Simulation summary

PBEsol on HSE06 bands with spin–orbit coupling predicts that electrons in orthorhombic GeS (Pnma) has a 300 K drift mobility of 47 cm² V⁻¹ s⁻¹, a weighted mobility μw at room temperature of 83 cm² V⁻¹ s⁻¹, a diffusivity D (T = 300 K) of 1.2 cm²/s, a momentum scattering time (300 K) of 12 fs, an acoustic phonon contribution to resistivity (to the nearest 5%) of 15 and a conductivity mass (300 K) of 0.47 m0. PBEsol on HSE06 bands with spin–orbit coupling predicts that free holes in 1T-SnSe2 (remark: Along at least one direction, the mobility isn't converged) has a 300 K drift mobility of 23 cm² V⁻¹ s⁻¹, a weighted mobility μw at room temperature of 110 cm² V⁻¹ s⁻¹, a diffusivity D (T = 300 K) of 0.59 cm²/s, a momentum scattering time (300 K) of 11 fs, a conductivity mass (300 K) of 0.85 m0 and a DOS effective mass including valley degeneracy at room temperature of 2.9 m0. PBEsol on HSE06 bands predicts that electron transport in hexagonal Y2O3 (#164) has a 300 K drift mobility of 35 cm² V⁻¹ s⁻¹, a weighted mobility μw at room temperature of 50 cm² V⁻¹ s⁻¹, a diffusivity D (T = 300 K) of 0.90 cm²/s, a momentum scattering time (300 K) of 16 fs, an acoustic phonon contribution to resistivity (to the nearest 5%) of 0.00 and a conductivity mass (300 K) of 0.82 m0. PBEsol on HSE06 bands predicts that electron transport in tetragonal BaO2 (#139) has a drift mobility along the a axis at room temperature of 35 cm² V⁻¹ s⁻¹ and a 300 K charge-carrier drift mobility parallel to the c-axis of 13 cm² V⁻¹ s⁻¹. PBEsol on HSE06 bands with spin–orbit coupling predicts that free holes in Zn8TeSe7 (#216) has a 300 K drift mobility of 86 cm² V⁻¹ s⁻¹, a weighted mobility μw at room temperature of 76 cm² V⁻¹ s⁻¹, a diffusivity D (T = 300 K) of 2.2 cm²/s, a momentum scattering time (300 K) of 30 fs, an acoustic phonon contribution to resistivity (to the nearest 5%) of 5 and a conductivity mass (300 K) of 0.61 m0. PBEsol on HSE06 bands with spin–orbit coupling gives electron transport in CdZnTe2 (#115) a drift mobility along the a axis at room temperature of 1300 cm² V⁻¹ s⁻¹ and a 300 K charge-carrier drift mobility parallel to the c-axis of 1200 cm² V⁻¹ s⁻¹. PBEsol on HSE06 bands gives electron transport in 3R-LaCuO2 (remark: Along at least one direction, the mobility isn't converged; The power factor isn't converged with the carriers' mesh of wavevectors) a drift mobility along the a axis at room temperature of 37 cm² V⁻¹ s⁻¹ and a 300 K charge-carrier drift mobility parallel to the c-axis of 25 cm² V⁻¹ s⁻¹. PBEsol on HSE06 bands predicts that free holes in 3R-MoS2 (remark: The mobility isn't shown to be converged with the carriers' mesh of wavevectors) has a drift mobility along the a axis at room temperature of 410 cm² V⁻¹ s⁻¹ and a 300 K charge-carrier drift mobility parallel to the c-axis of 200 cm² V⁻¹ s⁻¹. PBEsol on HSE06 bands predicts that electron transport in cuprite Cu2O has a 300 K drift mobility of 310 cm² V⁻¹ s⁻¹, a weighted mobility μw at room temperature of 250 cm² V⁻¹ s⁻¹, a diffusivity D (T = 300 K) of 8.0 cm²/s, a momentum scattering time (300 K) of 150 fs, an acoustic phonon contribution to resistivity (to the nearest 5%) of 15 and a conductivity mass (300 K) of 0.88 m0. PBEsol on HSE06 bands with spin–orbit coupling gives free holes in hexagonal ZnS a drift mobility along the a axis at room temperature of 44 cm² V⁻¹ s⁻¹ and a 300 K charge-carrier drift mobility parallel to the c-axis of 30 cm² V⁻¹ s⁻¹. PBEsol on HSE06 bands with spin–orbit coupling predicts that free holes in β-InSe has a drift mobility along the a axis at room temperature of 37 cm² V⁻¹ s⁻¹ and a 300 K charge-carrier drift mobility parallel to the c-axis of 280 cm² V⁻¹ s⁻¹. PBEsol on HSE06 bands gives holes in 2H-CuAlO2 (P63/mmc) a 300 K drift mobility of 8.8 cm² V⁻¹ s⁻¹, a weighted mobility μw at room temperature of 920 cm² V⁻¹ s⁻¹, a diffusivity D (T = 300 K) of 0.23 cm²/s, a momentum scattering time (300 K) of 15 fs, an acoustic phonon contribution to resistivity (to the nearest 5%) of 25 and a conductivity mass (300 K) of 3.0 m0. PBEsol on HSE06 bands predicts that free holes in 3R-WS2 (remark: The mobility isn't shown to be converged with the carriers' mesh of wavevectors) has a 300 K drift mobility of 550 cm² V⁻¹ s⁻¹, a weighted mobility μw at room temperature of 270 cm² V⁻¹ s⁻¹, a diffusivity D (T = 300 K) of 14 cm²/s, a momentum scattering time (300 K) of 200 fs, a conductivity mass (300 K) of 0.64 m0 and a DOS effective mass including valley degeneracy at room temperature of 0.62 m0. PBEsol on HSE06 bands with spin–orbit coupling predicts that free holes in 2H-MoTe2 (#194) has a 300 K drift mobility of 110 cm² V⁻¹ s⁻¹, a weighted mobility μw at room temperature of 270 cm² V⁻¹ s⁻¹, a diffusivity D (T = 300 K) of 2.8 cm²/s, a momentum scattering time (300 K) of 59 fs, an acoustic phonon contribution to resistivity (to the nearest 5%) of 15 and a conductivity mass (300 K) of 0.96 m0. PBEsol on HSE06 bands gives electron transport in gamma-GaSe (remark: The mobility isn't shown to be converged with the carriers' mesh of wavevectors; Its two meshes differ by a factor of 1.5 or more, so the mobility and what follows from it may be far off) a 300 K drift mobility of 520 cm² V⁻¹ s⁻¹, a weighted mobility μw at room temperature of 84 cm² V⁻¹ s⁻¹, a diffusivity D (T = 300 K) of 13 cm²/s, a momentum scattering time (300 K) of 79 fs, a conductivity mass (300 K) of 0.27 m0 and a DOS effective mass including valley degeneracy at room temperature of 0.30 m0. PBEsol on HSE06 bands predicts that electron transport in beta-TeO3 has a drift mobility along the a axis at room temperature of 84 cm² V⁻¹ s⁻¹ and a 300 K charge-carrier drift mobility parallel to the c-axis of 110 cm² V⁻¹ s⁻¹. PBEsol on HSE06 bands with spin–orbit coupling predicts that free holes in 2H-WSe2 (#194) has a 300 K drift mobility of 390 cm² V⁻¹ s⁻¹, a weighted mobility μw at room temperature of 290 cm² V⁻¹ s⁻¹, a diffusivity D (T = 300 K) of 10 cm²/s, a momentum scattering time (300 K) of 150 fs, an acoustic phonon contribution to resistivity (to the nearest 5%) of 30 and a conductivity mass (300 K) of 0.70 m0. PBEsol on HSE06 bands predicts that electron transport in MgO2 (#205) (remark: At their thermal speed the carriers would travel less than 0.5 nm between collisions, so transport in bands, which the calculation assumes, doesn't hold) has a 300 K drift mobility of 3.6 cm² V⁻¹ s⁻¹, a weighted mobility μw at room temperature of 190 cm² V⁻¹ s⁻¹, a diffusivity D (T = 300 K) of 0.093 cm²/s, a momentum scattering time (300 K) of 4.9 fs, an acoustic phonon contribution to resistivity (to the nearest 5%) of 5 and a conductivity mass (300 K) of 2.4 m0. PBEsol on HSE06 bands gives electron transport in InS (#58) a 300 K drift mobility of 100 cm² V⁻¹ s⁻¹, a weighted mobility μw at room temperature of 55 cm² V⁻¹ s⁻¹, a diffusivity D (T = 300 K) of 2.6 cm²/s, a momentum scattering time (300 K) of 22 fs, an acoustic phonon contribution to resistivity (to the nearest 5%) of 10 and a conductivity mass (300 K) of 0.39 m0. PBEsol on HSE06 bands predicts that free holes in Zn2PN3 (#36) (remark: Along at least one direction, the mobility isn't converged) has a drift mobility along the a axis at room temperature of 88 cm² V⁻¹ s⁻¹, a b-axis drift mobility (300 K) of 83 cm² V⁻¹ s⁻¹ and a 300 K charge-carrier drift mobility parallel to the c-axis of 41 cm² V⁻¹ s⁻¹. PBEsol on HSE06 bands gives electron transport in tetragonal MgF2 a drift mobility along the a axis at room temperature of 48 cm² V⁻¹ s⁻¹ and a 300 K charge-carrier drift mobility parallel to the c-axis of 60 cm² V⁻¹ s⁻¹. PBEsol on HSE06 bands predicts that electron transport in HfO2 (#137) has a drift mobility along the a axis at room temperature of 23 cm² V⁻¹ s⁻¹ and a 300 K charge-carrier drift mobility parallel to the c-axis of 19 cm² V⁻¹ s⁻¹. PBEsol on HSE06 bands with spin–orbit coupling gives free holes in InGaN2 (#26) a 300 K drift mobility of 98 cm² V⁻¹ s⁻¹, a weighted mobility μw at room temperature of 140 cm² V⁻¹ s⁻¹, a diffusivity D (T = 300 K) of 2.5 cm²/s, a momentum scattering time (300 K) of 56 fs, an acoustic phonon contribution to resistivity (to the nearest 5%) of 25 and a conductivity mass (300 K) of 1.0 m0. PBEsol on HSE06 bands with spin–orbit coupling predicts that free holes in InAlN2 (#26) has a drift mobility along the a axis at room temperature of 94 cm² V⁻¹ s⁻¹, a b-axis drift mobility (300 K) of 17 cm² V⁻¹ s⁻¹ and a 300 K charge-carrier drift mobility parallel to the c-axis of 17 cm² V⁻¹ s⁻¹. PBEsol on HSE06 bands with spin–orbit coupling gives free holes in quartz-type GeO2 (remark: At their thermal speed the carriers would travel less than 0.5 nm between collisions, so transport in bands, which the calculation assumes, doesn't hold) a drift mobility along the a axis at room temperature of 0.34 cm² V⁻¹ s⁻¹ and a 300 K charge-carrier drift mobility parallel to the c-axis of 1.1 cm² V⁻¹ s⁻¹. PBEsol on HSE06 bands with spin–orbit coupling predicts that free holes in β-BeO (remark: The power factor isn't converged with the carriers' mesh of wavevectors) has a drift mobility along the a axis at room temperature of 110 cm² V⁻¹ s⁻¹ and a 300 K charge-carrier drift mobility parallel to the c-axis of 52 cm² V⁻¹ s⁻¹. PBEsol on HSE06 bands predicts that electron transport in Sn3GeO8 (#71) has a 300 K drift mobility of 370 cm² V⁻¹ s⁻¹, a weighted mobility μw at room temperature of 42 cm² V⁻¹ s⁻¹, a diffusivity D (T = 300 K) of 9.6 cm²/s, a momentum scattering time (300 K) of 50 fs, an acoustic phonon contribution to resistivity (to the nearest 5%) of 0.00 and a conductivity mass (300 K) of 0.24 m0.